Calculated properties

A Ga atom (bonded to 5 O; to 6 O without the defect; 2.73 Å from the defect) at interstitial H (charge +1; as a hydroxyl; nearest metals Zn at 2.5 Å, Ga at 2.7 Å, In at 2.8 Å, Zn at 2.9 Å and Zn at 3.0 Å) in amorphous InGaZnO4 of low density (5.53 g/cm³) was studied in HSE06 on r2SCAN geometries (remark: such values missed their lab check; a learned potential made the glass), where its ⁷¹Ga quadrupolar coupling constant C_Q equals -35.1 MHz.

A Ga atom (bonded to 5 O; 3.54 Å from the defect) at an O vacancy holding two H (charge 0; as two H on metals; the missing O was bonded to 3 Ga; nearest metals Ga at 1.7 Å, Ga at 1.9 Å, Ga at 2.1 Å, Ga at 2.9 Å and Ga at 3.2 Å) in amorphous Ga2O3 was studied in r²SCAN (remark: such values missed their lab check; a learned potential made the glass), where its ⁷¹Ga quadrupolar coupling constant C_Q equals -18.1 MHz and its η_Q equals 0.79.